DFT results

Task: estimate the r²SCAN result for the (11-22) surface plane of AlB2-type ThAl2.
Answer: workfunction 3.83 eV

Q: What does r²SCAN+rVV10 give for Sr2Mg2As2S [R-3m]?
A: The elastic shear modulus is 39 GPa and the Young modulus is 94 GPa.

Q: What does r²SCAN+U give for Ni2GeO4 [Pnma]?
A: The magnetization M is 0.00 μB per atom.

Q: What does r²SCAN give for Mn2CoBe3 [P63/mmc]?
A: The bulk elastic modulus is 124 GPa.

Q: What does r²SCAN give for BAs3N [P312]?
A: The E_form is -0.49 eV per atom.

Q: What does HSE give for Bi4Mo2O11(O2) [P1]?
A: The computed direct gap Eg^dir is 3.10 eV.

Q: What does r²SCAN+D4 give for KLa3NiPtTe3 [P-3m1]?
A: The computed Eg is 0.00 eV.

Q: What does r²SCAN give for BiSb2O6 [C2/c]?
A: The bulk elastic modulus is 101 GPa.